Computed values

HSE predicts that oxygen-site tellurium (Te_O) in baddeleyite-type HfO2 (O sublattice position coordinated by 4 Hf atoms, mean separation 2.20 Å, total spin magnetization 0 μB (charge state +4), 1 μB (charge state +3)) (remark: it has rearranged away from the named sites; one charge is never the lowest (negative U); an unsure charge correction; such values missed their lab check) has a relaxation energy in charge state +4, from the equilibrium geometry of charge state +3 of 1.58 eV, a mean number of phonons emitted (Huang–Rhys factor) on relaxing in charge state +4 from the charge +3 geometry of 45, a 1D effective phonon energy ħΩ, charge +4, +4/+3 CCD of 31 meV, a relaxation energy in charge state +3, from the equilibrium geometry of charge state +4 of 1.44 eV, a mean number of phonons emitted (Huang–Rhys factor) on relaxing in charge state +3 from the charge +4 geometry of 49 and a 1D effective phonon energy ħΩ, charge +3, +4/+3 CCD of 25 meV.